Calculated properties

| Formula | Symmetry | Case | Theory | Remark | Result | observed |
|---|---|---|---|---|---|---|
| orthorhombic ordered Zr₀.₅Ti₂.₅S₄ | Cmmm, #65 | +3% uniaxial strain parallel to [001] | MACE-MPA-0 (machine-learned potential) | - | energy relative to the unstrained cell 4.269 meV/atom; uniaxial stress, positive in tension 2.690 GPa | - |
| tetragonal Ba₄Zr₃O₁₀ | I4/mmm, #139 | - | HSE06 hybrid DFT | - | calculated band gap 4.69 eV | - |
| stannite BeCu₂SnSe₄ | - | - | r2SCAN meta-GGA | - | formation energy -0.48 eV/atom | - |
| tetragonal BaSrTa₂O₆ | P4/mmm, #123 | - | r²SCAN+rVV10 | - | density of states within about 0.2 eV of the Fermi level 0.244 states/eV per atom | - |
| tetragonal Co₆BSnPb | P4₂/mmc, #131 | - | SevenNet-l3i5 (machine-learned potential) | - | formation energy -0.04 eV/atom | - |
| Chevrel-phase Mo₃S₄ | - | pressurized to 9 GPa | DFT (PBEsol) | - | calculated band gap 0.00 eV | Mo3S4 (Mo6PbS8 type, R-3) at ambient pressure: band gap = 0 eV (a metal, no gap) |
| C16H28N2O2Hg | C2 | - | vdW-DF3-opt2 | - | hole mass (harmonic mean over directions) 4.928 m_e | - |
| trigonal Ga₄NP₃ | P3m1, #156 | - | DFT-LDA | doubtful: it includes the strain energy of another functional's geometry | formation energy -0.35 eV/atom | - |
| rhombohedral CdSe | R3m, #160 | - | r2SCAN meta-GGA | - | mean electron effective mass 0.09 m_e | CdSe (P63mc): electron mass = 0.13 m_e (mean value) |
| RbAgF6 | R-3 | - | r²SCAN+rVV10 | doubtful | mean electron effective mass 5.14 m_e | - |
| orthorhombic Cr₄Fe₂AlGa | Pmmn, #59 | -2% (010) biaxial strain | r2SCAN meta-GGA | - | volume 11.1 Å³/atom | - |
| tetragonal Mn₄Al₄Si₃Ge | I4mm, #107 | magnetic ordering: ferromagnetic | DFT (PBEsol) | - | density of states within about 0.4 eV of the Fermi level 0.532 states/eV per atom; spin polarisation near the Fermi level -43.21 %; largest spin moment on one atom 1.574 μB | - |